{"formula": "KCoCl3 (potassium cobalt chloride)", "case": "film, in (10-10) orientation,, about 12 Å thick (on the ordered crystal's own axes), with Rb for the outermost K", "xc": "HISS", "largest single-site spin moment (m_max) [μB]": 2.701}
{"formula": "intermetallic Ir5ZnAl4", "sg": "#123", "case": "(101) surface plane, 11.7 Å film", "xc": "r2SCAN+D3(BJ)", "DOS within ~0.2 eV of E_F [states/eV per atom]": 0.298}
{"formula": "intermetallic La2Ni2Au", "sg": "#65", "xc": "r2SCAN+rVV10", "formation energy [eV per atom]": -0.51}
{"formula": "gamma′-Ni3Al", "sg": "#221", "case": "In atom occupying an Al lattice site (InAl), 11.1% In", "xc": "DFT (PBEsol)", "DOS within ~0.4 eV of E_F [states/eV per atom]": 0.970, "spin polarization P close to the Fermi level [%]": -24.37, "total magnetization of the cell [μB]": 6.11, "largest single-site spin moment (m_max) [μB]": 0.268}